According to transition-state theory on optB88-vdW//r2SCAN+rVV10 (no better than guessing on published processes), the initial uptake of tetrakis(dimethylamido)titanium after the inhibitor aniline (100 Pa; a layer with a one-molecule gap in each cell wherever it stays) on bare Ru(0001) versus amorphous Si3N4 with 4.3 NH2 and 4.3 NH per nm² (precursor at 10 Pa) (remark: r2SCAN+rVV10 missed its lab check on sticking probabilities; first steps on ideal surfaces, not a film's selectivity; one patch of a glass that a learned potential made; the slab has a lower form; this approach missed its lab check on selectivity; uptake on Ru(0001) may be too high) has a log10 uptake rate on Ru(0001) minus log10 uptake rate on Si₃N₄ at 150 °C of 1.1, a log10 uptake rate on Ru(0001) minus log10 uptake rate on Si₃N₄ at 250 °C of 2.4 and a log10 uptake rate on Ru(0001) minus log10 uptake rate on Si₃N₄ at 350 °C of 3.3.